{"compound": "N diffusion along the Σ11 (332)[1-10] symmetric tilt grain boundary in bcc Mo", "method": "DFT (r2SCAN)", "remark": "this method missed its lab check", "ΔE_sub of N relative to the most stable N state there [eV]": 2.30, "interstitial N energy relative to the most stable N site there [eV]": 0.00}
{"compound": "wurtzite AlN", "space_group": "P63mc", "system": "Ti on Al's site next to interstitial H, net spin 0 μB at charge +2 and 1 μB at charge +1, in a metastable form at charge +1", "method": "hybrid DFT (HSE06)", "remark": "one charge is never the lowest (negative U); the pair isn't bound at some charges", "generalized coordinate change ΔQ, charge states +2/+1 [amu^½ Å]": 1.13, "ΔR_max between charge states +2 and +1 [Å]": 0.10}
{"compound": "K/Ta co-substituted Sr4Ti3O10 (Ruddlesden-Popper phase, 2 K replacing Sr and 2 Ta replacing Ti in 2 f.u.)", "system": "most stable of the configurations tested, unstressed, C2 space group", "method": "HSE06 on r2SCAN+rVV10 geometries", "remark": "not checked against measurements; the Ruddlesden-Popper cell can't hold tilts that may lower it", "calculated band gap Eg [eV]": 3.63}
{"compound": "Ge-substituted wurtzite ZnO (cation-site fraction 2.08%) with compensating cation vacancies (cation-site fraction 2.08%)", "system": "stress-free, single Zn46GeO48 special quasirandom structure, lowest-barrier path found without constraints for polarization reversal in 48 formula units", "method": "HSE06 on r2SCAN+rVV10 geometries", "calculated band gap Eg (at the transition state) [eV]": 2.46}
{"compound": "amorphous HfO2 film surface carrying 6.7 fluorine atoms per nm²", "system": "ligand transfer F* + GaCl3 → Cl* + GaFCl2, which hands Cl to a top Hf atom (originally bonded to 5 F and 1 O), surface area of 1.19 nm² per cell", "method": "RPBE//r2SCAN+rVV10", "remark": "not checked against measurements; one patch of a glass that a learned potential made; the surface is metastable, as it has a lower form", "adsorption energy of the unreacted molecule (negative = exothermic) [eV]": -0.27, "E_rxn, isolated reactants to isolated products [eV]": 0.63, "energy change from the separated reactants to the products as adsorbed, desorption not included [eV]": 0.11, "desorption energy (E_des) of the gas-phase product [eV]": 0.52}
{"compound": "theta-aluminum oxide", "space_group": "C2/m, monoclinic", "system": "Cr diffusing interstitially, path: the lowest for long-range travel along one line, charge 0", "method": "DFT-PBEsol", "remark": "not checked against measurements", "activation energy for migration [eV]": 0.07}
{"compound": "m-zirconium dioxide", "system": "Cl-Sr pair (Cl_O–Sr_Zr), charge -2, spin 1/2, on the O site with 3 Zr at a mean 2.09 Å, about C1 symmetry, nucleus: Zr with 7 O at 2.06 to 2.30 Å, 3.09 Å from the atom with the most spin", "method": "hybrid DFT (HSE06)", "remark": "not checked against measurements", "e²qQ/h (⁹¹Zr) [MHz]": 14.7, "ηQ": 0.69}
{"compound": "orthorhombic nickel monosilicide", "space_group": "Pnma, orthorhombic", "system": "O diffusing interstitially, at the top of the highest barrier on the 3D diffusion pathway, 1 Si and 2 Ni neighboring O", "method": "DFT (r2SCAN)", "ħω of O (softer of two modes perpendicular to the path, fixed host) [meV]": 44, "energy ħω of the higher of the two O modes transverse to the diffusion path (frozen lattice) [meV]": 70}
{"compound": "zinc blende ZnS", "system": "Cr in an interstitial position (Cr_i)", "method": "DFT (r2SCAN)", "remark": "a lower state may be missing", "Cr local moment for q = +1 (PAW sphere) [μB]": 3.62, "Cr local moment for q = 0 (PAW sphere) [μB]": 3.27}
{"compound": "intergranular diffusion of H along the Σ5 (001) twist grain boundary of fcc Ir", "method": "RPBE", "remark": "the same calculation in r2SCAN missed its lab check", "ΔE for moving the solute from its most stable bulk Ir site to the segregation site (negative = downhill) [eV]": -0.63}
{"compound": "a-In-Ga-O (cation ratio In:Ga = 1:2)", "system": "O atom (neighbours Ga at 1.84 Å (which has 4 O), Ga at 1.90 Å (4 O), In at 2.11 Å (5 O); 2.45 Å from the defect) at an O vacancy (charge +2; the missing O was bonded to 2 In and 2 Ga; nearest metals Ga at 2.3 Å, In at 2.4 Å, Ga at 2.4 Å, In at 2.4 Å and Ga at 3.3 Å)", "method": "LAK with a full core hole on r2SCAN geometries", "remark": "such values missed their lab check; a learned potential made the glass", "shift in the O K-edge absorption threshold with respect to the same atom without the defect [eV]": -0.18, "shift in the center of gravity of the O K-edge absorption relative to the same atom without the defect [eV]": -0.46}
{"compound": "amorphous-phase Al2SiO5", "system": "one Kr atom", "method": "r2SCAN+rVV10", "remark": "not checked against measurements; a learned potential made the glass; in some cells one of the path's saddles is unconfirmed, so the barrier may be too low", "median permeation barrier over 5 cells (highest point on the lowest-barrier path through the glass, relative to the free gas) [eV]": 3.57, "permeation barrier including zero-point energy, from the gas phase to the top of the easiest path through the glass (median over 5 cells) [eV]": 3.59}
{"compound": "single GaS sheet placed on a single polar sheet of CuGaP2Se6", "system": "(√3×√3)R30° on (1×1), polar layer strained to fit, with GaS on its Cu-free face and its dipole pointing away from that face", "method": "r2SCAN+rVV10", "remark": "not checked against measurements", "EV − E_vac(top) at Γ in the supercell's folded Brillouin zone [eV]": -5.736, "layer 1 character of the valence-band maximum (bottom layer = 1) [%]": 100, "layer 2 character of the valence-band maximum (bottom layer = 1) [%]": 0.00, "CBM at Γ of the folded supercell Brillouin zone, referenced to the top vacuum level [eV]": -4.418, "share of the CBM partial charge density in layer 1 from the bottom [%]": 96, "share of the CBM partial charge density in layer 2 from the bottom [%]": 4}
{"compound": "gaseous SnCl3(NiPr2)", "system": "name: trichloro(diisopropylamido)tin", "method": "G0W0@ωB97X-D3(BJ)//ωB97X-D3(BJ)", "remark": "not checked against measurements", "binding energy of occupied level 26 counted down from the HOMO, degenerate levels counted once [eV]": 25.2, "binding energy of occupied level 27 counted down from the HOMO, degenerate levels counted once [eV]": 25.5, "binding energy of occupied level 28 counted down from the HOMO, degenerate levels counted once [eV]": 28.1}
{"compound": "hydroxylated MgO(111), with 13.1 bridging OH per nm²", "system": "recoil ejection of Mg from the surface, Mg sitting 2.02 Å below the top atom, 6-fold coordinated to substrate O, one run after a 22.13 eV kick straight out along the normal, lateral cell area 0.91 nm², 0 K", "method": "r2SCAN molecular dynamics", "restoring force on Mg at 85.83 fs [eV/Å]": 0.31}
{"compound": "reactant complex of the gas-phase oxidative addition Ir(C2H4)Cp + N2H4 → Ir(C2H4)(NH2)2Cp", "system": "multiplicity: singlet", "method": "ωB97X-D3(BJ)", "N···N separation for the bond broken by the reaction [Å]": 1.44, "Mayer BO for the N-N bond that undergoes cleavage": 1.06, "Ir–N bond length (shorter bond formed by the reaction) [Å]": 2.12, "Mayer bond order of the shorter Ir-N bond formed in the reaction": 0.52, "Ir–N distance for the longer bond formed in the reaction [Å]": 3.01, "bond order from Mayer analysis of the longer Ir–N bond formed on going from reactants to products": 0.00}
{"compound": "SiO2 on Si(001) under 1.5% biaxial compression", "system": "Si atom (bonded to 3 Si at 2.35 to 2.51 Å; 2.0 Å from the defect's centre; 6.2 Å into the Si from the interface) at a Si vacancy (charge 0; 7.7 Å into the Si from the interface) in a stack", "method": "PBEsol ΔSCF on HSE06 geometries", "remark": "atoms' shifts narrowly missed their lab check; one small model of the interface; the frozen core made Si's shifts 12% too large in test molecules", "ΔEB(Si 2p) referenced to the mean EB inside the Si without the defect [eV]": 0.10, "initial-state component of the Si 2p binding-energy shift, referenced to the average peak position inside the pristine silicon [eV]": 0.49, "final-state contribution to the Si 2p core-level shift relative to the mean line inside defect-free Si [eV]": -0.39}
{"compound": "bare Ni(111)", "system": "Si atom (in SiH3; bonded to 3 H, and to 3 Ni of the surface) of the adsorbed product of the step SiH4 → SiH3* + H*, coverage 1.20 per nm²", "method": "PBEsol ΔSCF on r2SCAN+rVV10 geometries", "remark": "not checked against measurements; the product may have lower forms", "shift in Si 2p3/2 core ionisation energy (binding energy plus adsorbate-free surface work function) relative to silicon attached to 4 H in SiH4 gas [eV]": -1.98}
{"compound": "bond cleavage in N2H4* yielding NH2NH* and H* on the (211) facet of Rh after preadsorption of 1.7 C5H4Et per nm²", "system": "in-plane cell area 1.78 nm²", "method": "harmonic transition-state theory on r2SCAN+rVV10//rev-vdW-DF2", "remark": "the same calculation in rev-vdW-DF2 missed its lab check on clean surfaces' barriers; the slab's lower magnetic state isn't used", "200 °C forward rate constant, log10(k/s⁻¹)": 7.9, "300 °C forward rate constant, log10(k/s⁻¹)": 8.8, "400 °C forward rate constant, log10(k/s⁻¹)": 9.5, "log10 of the reverse rate coefficient in s⁻¹ per surface site at 300 °C, for unit coverages of the reacting species": 3.5}
{"compound": "α-quartz GeO2", "space_group": "P3121", "system": "vacancy of Ge, net spin 1 μB at charge -3 and 0 μB at charge -4", "method": "r2SCAN + one-dimensional multiphonon theory with HSE06 coupling", "remark": "one charge is never the lowest (negative U); an unsure charge correction; one vibration describes it poorly; from an extrapolated curve; other routes probably dominate; such values missed their lab check badly, and real capture can be far faster", "direct non-radiative multiphonon capture cross-section for holes at 300 K, defect initially in charge state -4 [cm²]": 2.5e-20}
{"compound": "the gas-phase ligand exchange TiI4 + Ga(CH3)3 → Ti(CH3)I3 + Ga(CH3)2I", "method": "transition-state theory with Eckart tunneling on ωB97M-V//ωB97X-D3(BJ)", "remark": "not checked against measurements", "log10 of the fraction of collisions leading to reaction at 100 °C (high-pressure limit)": -7.7, "log10 of the fraction of collisions leading to reaction at 200 °C (high-pressure limit)": -7.2, "log10 of the fraction of collisions leading to reaction at 300 °C (high-pressure limit)": -6.8, "log10 of the fraction of collisions leading to reaction at 400 °C (high-pressure limit)": -6.6}
{"compound": "clean Y2O3(111) (bixbyite, space group Ia-3)", "system": "F atom (in C5HF6O2; bonded to C; one of 5 alike) of reacted hexafluoroacetylacetone (enol) (split into C5HF6O2 (on Y) and H (on O)), adsorption density 0.52 nm⁻²", "method": "PBEsol ΔSCF on r2SCAN+rVV10 geometries", "remark": "its lab check passed, but had no case like this; other products may be lower", "F 1s binding energy (referenced to the vacuum level of the adsorbate-free surface, calibrated to one measured line) [eV]": 694.04}
{"compound": "zinc-blende GaAs", "space_group": "F-43m", "system": "Se on As's site next to a vacancy of As, in the lowest form on its migration path", "method": "DFT (r2SCAN)", "remark": "the pair may not be bound; a rival form or path lies close; this method missed its lab check", "minimum principal component of the elastic dipole tensor, charge state +2, Fermi level at the valence band maximum (positive for expansion) [eV]": -7.1, "intermediate principal value of the force dipole tensor (elastic dipole, positive for dilation of the crystal) in the +2 charge state, EF at the valence band top [eV]": 1.7, "largest principal value of the elastic dipole tensor in charge state +2 with the Fermi level at the VBM (positive for lattice expansion) [eV]": 3.5}
{"compound": "the aqueous oxidation of the Si-H bond of SiH(SiH3)2-H (a cluster model of silicon) by HO2⁻", "system": "4 further explicit waters, etchant at 1 mol/L, multistep oxidation", "method": "ωB97M-V/SMD//B3LYP-D4", "remark": "this method missed its lab check", "gas-phase electronic contribution to ΔG‡ at 25 °C [kJ mol⁻¹]": -32.7, "continuum solvation component of the Gibbs free energy barrier at 25 °C [kJ mol⁻¹]": 67.7, "zero-point vibrational energy (ZPVE) contribution to the Gibbs energy of activation at 25 °C [kJ mol⁻¹]": 0.6, "thermal enthalpy term in the activation free energy at 25 °C [kJ mol⁻¹]": 2.8, "entropic component of the activation free energy (−TΔS, 25 °C) [kJ mol⁻¹]": 44.9}
{"compound": "the reaction Si2H6* → SiH3SiH2* + H* on Si-terminated tetragonal WSi2(112) precovered with 4.8 CH3 per nm²", "system": "1.24 nm² cell", "method": "harmonic transition-state theory on RPBE//rev-vdW-DF2", "remark": "the reactant is unbound in this method, so this means little", "200 °C forward rate constant, log10(k/s⁻¹)": -4.0, "300 °C forward rate constant, log10(k/s⁻¹)": -1.4, "400 °C forward rate constant, log10(k/s⁻¹)": 0.4}
{"compound": "a-In-Ga-O (cation ratio In:Ga = 3:1)", "system": "In atom (bonded to 6 O; to 5 O without the defect; 2.72 Å from the defect) at interstitial H (charge +1; as a hydroxyl; nearest metals In at 2.7 Å, In at 2.7 Å, In at 2.8 Å, Ga at 3.1 Å and In at 3.5 Å)", "method": "HSE06 on r2SCAN geometries", "remark": "such values missed their lab check, which had only other elements; a learned potential made the glass", "C_Q(¹¹⁵In) [MHz]": 188}
{"compound": "wurtzite GaN", "space_group": "P63mc", "system": "interstitial Rh, charge +2, spin 1/2, about Cs symmetry, nucleus: Rh with 6 N at 2.15 to 2.41 Å and 6 Ga at 2.29 to 2.72 Å, part of the defect and with the most spin", "method": "hybrid DFT (HSE06)", "remark": "transition-metal guests' couplings missed their lab check; the orbital term is left out, and may be large", "¹⁰³Rh principal hyperfine coupling of smallest magnitude [MHz]": -4.87, "intermediate-magnitude principal value of the ¹⁰³Rh hyperfine tensor [MHz]": 58.5, "¹⁰³Rh principal hyperfine coupling of largest magnitude [MHz]": 61.0, "core-polarization part of the isotropic ¹⁰³Rh hyperfine coupling [MHz]": 13.9}
{"compound": "adsorbate-free Cu (100) facet", "system": "surface Cu atom (bonded to 8 Cu, and to S of the adsorbate; 0.1 Å above the adsorbate-free surface's top heavy atom) beside intact adsorbed H2S, adsorption density 0.99 nm⁻²", "method": "PBEsol ΔSCF on r2SCAN+rVV10 geometries", "EB(Cu 2p3/2) (EF = 0, calibrated to one experimental line) [eV]": 932.70, "Cu 2p3/2 CLS relative to the substrate component [eV]": -0.11}
{"compound": "diamond cubic silicon", "space_group": "Fd-3m, cubic", "system": "Bi-vacancy pair (Bi_Si–v_Si), charge 0, spin 1/2, about Cs symmetry, nucleus: Si with 3 Si at 2.34 to 2.35 Å, 3.85 Å from the atom with the most spin", "method": "DD-PBE0 on HSE06 geometries", "remark": "the ground state is unsure; may be spin-contaminated; rough, as it's sensitive to the k-mesh; the isotropic part lacks core polarization", "isotropic hyperfine constant a(²⁹Si) [MHz]": 166, "anisotropic part b of the silicon-29 hyperfine interaction (where A∥ = a + 2b) [MHz]": 33.8}
{"compound": "a-InGaZnO4 (cooling rate 3 K/ps)", "system": "96 O atoms, quenched structure 6, no defects", "method": "DFT (r2SCAN)", "remark": "such values missed their lab check; a learned potential made the glass", "average magnitude of the ¹⁷O quadrupole coupling constant C_Q over all O atoms [MHz]": 3.63, "average absolute nuclear quadrupole coupling constant (C_Q) of ¹⁷O for the 47 sites with 3-fold metal coordination [MHz]": 4.74, "average absolute nuclear quadrupole coupling constant (C_Q) of ¹⁷O for the 49 sites with 4-fold metal coordination [MHz]": 2.57}
{"compound": "a-SiO2 (4.1 OH/nm²)", "system": "band of the Si-Cl stretch of Cl bonded to Si (one mode per cell) at the reacting site after the step O-H* + SiMe3Cl → O-SiMe2Cl* + CH4, in-plane cell area of 1.5 nm²", "method": "r2SCAN+rVV10", "remark": "not checked against measurements; one small patch, and a learned potential made the glass; the product may have lower forms; less sure, as it couples to atoms that were held", "IR intensity per cell from the dynamic dipole normal to the surface [km/mol]": 2.7}
{"compound": "zinc blende gallium phosphide", "space_group": "F-43m, cubic", "system": "substitutional Pt on the Ga site (Pt_Ga)", "method": "DD-RSH-CAM", "remark": "spin-orbit coupling matters here, and is left out; less sure for a partly filled d or f shell", "(0/+) thermodynamic transition level above the valence band edge [eV]": 0.57, "(0/+) thermodynamic transition level below the conduction band edge [eV]": 1.74, "(−/0) thermodynamic transition level above the valence band edge [eV]": 0.88, "(−/0) thermodynamic transition level below the conduction band edge [eV]": 1.43, "(2−/−) thermodynamic transition level above the valence band edge [eV]": 1.65, "(2−/−) thermodynamic transition level below the conduction band edge [eV]": 0.66}